Calculated properties

crystal; space group; theory; computed largest Eg near the Fermi energy [eV]; computed E_LUMO − E_HOMO [eV]; experiment
In2O3; Pbcn; PBEsol; 0.914; 0.914; In2O3 (bixbyite, Ia-3): optical gap = 3.71 eV